Calculated properties

* Zn3Rh4Ge in R-3m, #166: r²SCAN N(EF) 0.28 per eV per atom
* Rh3Ru2FeSc2B2 in Pbam, #55: r²SCAN N(EF) 0.35 per eV per atom
* Mo2O5 in I-4, #82: r²SCAN+U N(EF) 0.014 per eV per atom
* Sn2RuY5 in Pnma, #62: r²SCAN N(EF) 0.71 per eV per atom
* HgPa3 in P4/mmm, #123: r²SCAN N(EF) 1.69 per eV per atom
* Pd3TiCa2Sb4 in P-4m2, #115: r²SCAN N(EF) 0.28 per eV per atom
* Au2GdLi in P6_3/mmc, #194: r²SCAN N(EF) 0.52 per eV per atom
* BiTaTi in P4/nmm, #129: r²SCAN+rVV10 N(EF) 0.81 per eV per atom
* Sn2Ti5 in C2/m, #12: r²SCAN N(EF) 0.73 per eV per atom
* CuAg2TeSe4 in I-4, #82: r²SCAN+rVV10 N(EF) 0.55 per eV per atom
* Mo6AgTe6 in C2/m, #12: r²SCAN+rVV10 N(EF) 0.28 per eV per atom
* Pt2YB in P6_222, #180: r²SCAN N(EF) 0.20 per eV per atom
* TiRuSi in Ima2: r²SCAN N(EF) 0.31 per eV per atom
* Pd3Cr in I4/mmm, #139: r²SCAN N(EF) 1.27 per eV per atom
* PdCo3 in P6_3/mmc, #194: r²SCAN N(EF) 0.44 per eV per atom
* Ni5Mn in Cmmm, #65: r²SCAN N(EF) 0.63 per eV per atom
* PdIr2Y3 in Cmmm, #65: r²SCAN N(EF) 0.38 per eV per atom
* ZnNi2ScY in Imm2, #44: r²SCAN N(EF) 0.57 per eV per atom
* In12RhY4 in Im-3m, #229: r²SCAN N(EF) 0.27 per eV per atom
* Al2IrZr6 in P-62m, #189: r²SCAN N(EF) 1.14 per eV per atom
* In3Au2Sr2 in C2/m, #12: r²SCAN N(EF) 0.52 per eV per atom
* SnFeSr2O6 in P4/mmm, #123: r²SCAN+U N(EF) 0.067 per eV per atom
* Ga3Pt4RhLa2 in P-4m2, #115: r²SCAN N(EF) 0.68 per eV per atom
* InAgZr2 in I4/mmm, #139: r²SCAN N(EF) 0.62 per eV per atom
* Al3AuLa2 in Fmmm, #69: r²SCAN N(EF) 0.71 per eV per atom
* SrPdSb in P-6m2: r²SCAN+rVV10 N(EF) 0.49 per eV per atom
* Ba8PdAu2N in Cmmm: r²SCAN N(EF) 0.72 per eV per atom
* Zr3ScC2 in P-3m1, #164: r²SCAN N(EF) 0.51 per eV per atom
* AgPtNb6 in Pm-3, #200: r²SCAN N(EF) 1.15 per eV per atom
* Sn2NbTi5 in I4/mmm, #139: r²SCAN N(EF) 0.75 per eV per atom
* AgIn3 in P4/mmm: r²SCAN N(EF) 0.36 per eV per atom
* BaFe2H6 in P6/mmm: r²SCAN N(EF) 0.16 per eV per atom